4H-SiC (P63mc), C on Si's site next to P on Si's site, on the quasi-cubic site of Si and the quasi-cubic site of Si, net spin 0 μB at charge +1 and 1 μB at charge 0 by HSE06 (remark: one charge is never the lowest (negative U)) -> ΔQ (+1/0) 2.77 amu^½ Å, maximum atomic displacement between charge states +1 and 0 0.51 Å
V_As near the HfO2/GaAs(110) interface, 7.1 Å into the GaAs from interface 1, the upper (110) face of GaAs against HfO2, site bonded to 4 Ga by HSE06 (remark: one site in one model; the defect moves or rebonds away from this site; this method missed its lab check; includes rebonding) -> ΔQ (-1/-3) 21.8 amu^½ Å
In substituting for Hf near the a-HfO2/a-In2O3 interface, at a depth of 2.2 Å in amorphous HfO2 from interface 1, 6-fold coordinated by O by HSE06 (remark: one site in one model; a metastable level; involves a charge at which the stack's own anions bond to each other; this method missed its lab check; includes rebonding) -> ΔQ (+1/0) 10.4 amu^½ Å
alpha-quartz GeO2 (P3121), S on O's site, net spin 0 μB at charge +2 and 1 μB at charge +1, in a metastable form at charge +2 by HISS (remark: the same atoms are lower as another defect) -> ΔQ (+2/+1) 9.99 amu^½ Å, maximum atomic displacement between charge states +2 and +1 1.16 Å
anatase titanium dioxide (I41/amd, #141), cobalt dopant on a titanium site (CoTi), μ_tot(q = -1) = 4 μB, μ_tot(q = -2) = 3 μB by DD-r2SCAN -> ΔQ (-1/-2) 1.37 amu^½ Å, maximum atomic displacement between charge states -1 and -2 0.14 Å
zincblende Si0.5Ge0.5, silver dopant on a silicon site (AgSi), ordered compound, not a random alloy, M_tot(q = +1) = 2 μB, M_tot(q = 0) = 1 μB by r2SCAN (remark: the spin is unsure) -> ΔQ (+1/0) 2.30 amu^½ Å, maximum atomic displacement between charge states +1 and 0 0.11 Å
monoclinic ZrO2 (P21/c), Pd on Zr's site, net spin 2 μB at charge +2 and 1 μB at charge +1, in a metastable form at charge +2 by HSE06 (remark: the same atoms are lower as another defect) -> ΔQ (+2/+1) 2.55 amu^½ Å, maximum atomic displacement between charge states +2 and +1 0.15 Å
w-aluminum nitride, calcium dopant on an aluminum site paired with a nitrogen vacancy (CaAl–VN), μ_tot(q = 0) = 0 μB, μ_tot(q = -1) = 1 μB by r2SCAN -> ΔQ (0/-1) 1.53 amu^½ Å, maximum atomic displacement between charge states 0 and -1 0.13 Å